PBEsol predicts that orthorhombic SnSi₅ (010) in #44 (5.9 Å layer with hydrogen surface passivation) has an ionization potential of 4.3 eV. PBEsol gives monoclinic Al₄PAs₂Sb (010) in #8 (8.1 Å thick film) an ionization potential of 5.3 eV. LDA gives the (010) surface of Si2N2O in Cmc21 (5.5 Å film) an ionization potential of 6.6 eV. PBEsol predicts that a neutral missing chlorine atom (v_Cl) in a sheet of cadmium(II) chloride (36-site supercell) (remark: doubtful) has an ionization potential of 5.3 eV. PBE gives monoclinic Bi₂Sb₂S₃Te₃ (010) in #8 (4.1 Å thick film) an ionization potential of 4.7 eV. r2SCAN predicts that monoclinic Mg₂CdHg₂S₂Te₃ (010) in #8 (8.7 Å thick film) has an ionization potential of 5.8 eV. PBE+D3(BJ) gives an ultrathin sheet of trigonal ZrSSe in #156 (2-layer) (remark: doubtful) an ionization potential of 5.7 eV. PBEsol+D3(BJ) predicts that a sheet of BiSbSeTe2 (remark: doubtful) has an ionization potential of 5.1 eV. PBE predicts that rhombohedral NaCrSe₂ (112̄0) in #166 (7.6 Å thick film) has an ionization potential of 4.2 eV. PBE+D3(BJ) gives rhombohedral CdSnTe₃ (112̄0) in #160 (8.8 Å thick film) an ionization potential of 4.8 eV. WC gives an ultrathin sheet of molybdenum(IV) sulfide an ionization potential of 6.0 eV. PBEsol predicts that a sheet of Mg3BrCl5 has an ionization potential of 7.9 eV. LDA predicts that rhombohedral ScInO₃ (0001) in #148 (9.6 Å thick film) has an ionization potential of 6.7 eV. PBE+D3 predicts that the (010) surface of Ga3AlS6 in Cm (3.7 Å film) has an ionization potential of 5.5 eV. RPBE predicts that trigonal rubidium hexafluorostannate (101̄0) in #164 (10.7 Å thick film) has an ionization potential of 7.3 eV. LDA predicts that clinopyroxene magnesium metagermanate (001) (5.1 Å thick film) (remark: doubtful: the cells may differ in a second way, such as a distortion that only some of them made, so their differences needn't come from the stated change) has an ionization potential of 6.8 eV. PW91 gives rock salt lead(II) selenide (001) (15.3 Å thick film) an ionization potential of 4.6 eV. r2SCAN predicts that monoclinic Sn₂ZnO₃ (100) in #12 (13.3 Å thick film) has an ionization potential of 4.8 eV. r2SCAN gives tetragonal LaSiGeTaO₈ (100) in #119 (3.5 Å thick film) an ionization potential of 7.0 eV. AM05 gives rhombohedral Al₅P₂As₃ (112̄0) in #160 (6.0 Å thick film) an ionization potential of 5.3 eV. PBE+D3(BJ) predicts that the (100) surface of BaCdPF in P4/nmm (10.9 Å film) has an ionization potential of 3.6 eV. r2SCAN gives β-lead difluoride (111) (17.0 Å thick film) an ionization potential of 6.8 eV. PBE predicts that monoclinic Ga₄PAs₂Sb (010) in #8 (6.2 Å thick film) has an ionization potential of 5.0 eV. PBE predicts that the (11-20) surface of Ga2PAs in P3m1 (5.9 Å film) has an ionization potential of 5.4 eV.